First-principles data

At the DFT-r2SCAN level, an O atom (bonded to 1 In, 1 Ga and 2 Zn; 3.64 Å from the defect) at interstitial H (charge +1; as a hydroxyl; nearest metals Ga at 2.3 Å, In at 2.5 Å, In at 2.8 Å, In at 3.1 Å and Zn at 3.2 Å) in amorphous InGaZnO4 (cooled at 3 K/ps) (remark: not checked against measurements; a learned potential made the glass; without the cell's charged background, about 0.2 eV higher per unit of positive charge; with the core hole its sign may differ) shows an O 1s XPS binding energy shift (initial-state approximation) referenced to the mean of all O sites in the defect-free film of -0.09 eV and a ΔEB(O 1s, initial state) with respect to the same site in the defect-free cell of 0.01 eV.